Simulation summary

EAM (force field) gives a TaW2(10-10) slab (space group No. 164) (7.9 Å film) a surface energy of 2.8 J/m2.

DFT (LDA) gives an ordered PbS0.8Te0.2(100) slab (space group No. 12) (12.4 Å film) (remark: doubtful: it includes the strain energy of another functional's geometry) a surface energy of 0.5 J/m2.

DFT (PBE) predicts that a La2YLuO6(11-20) slab (space group No. 156) (5.7 Å film) (remark: doubtful: the cell's symmetry or starting geometry may have kept it from a lower structure) has a surface energy of 1.1 J/m2.

rVV10 predicts that a NbV(100) slab (space group No. 65) (9.6 Å film) (remark: doubtful: it includes the strain energy of another functional's geometry) has a surface energy of 2.5 J/m2.

DFT (LDA) gives the (11-20) surface of CuZn (space group R-3m) (3.9 Å film) a surface energy of 1.7 J/m2.

PET-MAD-S 1.6 (machine-learned potential) predicts that a RuIr(11-20) slab (space group No. 166) (6.7 Å film) has a surface energy of 3.1 J/m2.

DFT (PBEsol) gives a Nb4V2C3N3(100) slab (space group No. 12) (13.7 Å film) a surface energy of 2.6 J/m2.

DFT (PBE) gives a CsReN2F2(001) slab (space group No. 15) (9.2 Å film) (remark: doubtful: it includes the strain energy of another functional's geometry) a surface energy of 0.0 J/m2.

PET-OMAD-S (machine-learned potential) gives an ordered In0.2Ga0.4Al0.4As(010) slab (space group No. 44) (6.1 Å film) a surface energy of 0.7 J/m2.

PET-MAD-S 1.6 (machine-learned potential) predicts that an AlB2N3(010) slab (space group No. 8) (5.3 Å film) has a surface energy of 1.5 J/m2.

DFT (PBE) predicts that an AuCuSn2(001) slab (space group No. 58) (4.4 Å film) has a surface energy of 0.6 J/m2.

DFT (LDA) predicts that an Au2AgSn(11-20) slab (space group No. 187) (8.3 Å film) has a surface energy of 0.7 J/m2.

DFT (r2SCAN) gives the (110) surface of RuFe2Ni (space group P4/mmm) (4.2 Å film) (remark: doubtful: it includes the strain energy of another functional's geometry) a surface energy of 2.2 J/m2.

DFT (LDA) predicts that an ordered Sc0.5Al0.5N(11-20) slab (space group No. 156) (6.7 Å film) (remark: doubtful: it includes the strain energy of another functional's geometry) has a surface energy of 1.7 J/m2.

DFT (PBEsol) gives a NiAg(110) slab (space group No. 221) (4.2 Å film) a surface energy of 1.4 J/m2.

DFT (PBEsol) predicts that the (11-20) surface of Hf2CN (space group R-3m) (9.7 Å film) has a surface energy of 3.6 J/m2.

r2SCAN+rVV10 predicts that the (100) surface of CoNiB2 (space group Pmn21) (5.9 Å film) (remark: doubtful: it includes the strain energy of another functional's geometry) has a surface energy of 3.3 J/m2.

DFT (r2SCAN) gives the (10-10) surface of MoN (space group P63/mmc) (5.0 Å film) (remark: doubtful: it includes the strain energy of another functional's geometry) a surface energy of 2.1 J/m2.

DFT (r2SCAN) predicts that a MnP-type nickel germanide(001) slab (5.7 Å film) has a surface energy of 1.5 J/m2.

DFT (LDA) predicts that the (100) surface of TaNi3 (space group Pmmn) (4.3 Å film) (remark: doubtful: it includes the strain energy of another functional's geometry) has a surface energy of 2.9 J/m2.

DFT (PBEsol) gives a BeCo2Si(110) slab (space group No. 225) (5.6 Å film) a surface energy of 2.7 J/m2.

DFT (PBEsol) predicts that the (11-20) surface of HfZrN2 (space group P-6m2) (6.3 Å film) has a surface energy of 2.8 J/m2.

DFT (PBE) gives the (11-20) surface of ferroelectric LiTaO3 (space group R3c) (5.1 Å film) (remark: doubtful: it includes the strain energy of another functional's geometry) a surface energy of 1.0 J/m2.

PBE+D4 predicts that a wurtzite indium nitride(11-20) slab (space group No. 186) (5.3 Å film) (remark: doubtful: it includes the strain energy of another functional's geometry) has a surface energy of 1.7 J/m2.

DFT (LDA) predicts that a (101) slab of CuO (cupric oxide) (space group No. 131) (15.1 Å film) (remark: doubtful: it includes the strain energy of another functional's geometry) has a surface energy of 0.9 J/m2.

PET-OMAD-S (machine-learned potential) predicts that an ordered PtGe0.5Si0.5(100) slab (space group No. 31) (5.5 Å film) has a surface energy of 1.5 J/m2.

DFT (PBEsol) predicts that a PtNiSi2(010) slab (space group No. 26) (11.7 Å film) (remark: doubtful: it includes the strain energy of another functional's geometry) has a surface energy of 2.3 J/m2.

non-SCC DFTB+LJ (tight binding) predicts that the (110) surface of BN (space group F-43m) (7.7 Å film) has a surface energy of 1.7 J/m2.

PET-OMAD-S (machine-learned potential) gives a TaMoC2(100) slab (space group No. 44) (5.9 Å film) a surface energy of 3.2 J/m2.

PET-OMAD-S (machine-learned potential) gives a TiTa2W3(100) slab (space group No. 10) (5.6 Å film) a surface energy of 3.2 J/m2.

DFT (PBEsol) predicts that a Sr3AlN3(0001) slab (space group No. 176) (10.7 Å film) has a surface energy of 0.6 J/m2.

DFT (PBE) predicts that the (001) surface of Al2Cu (space group C2/m) (9.0 Å film) has a surface energy of 0.7 J/m2.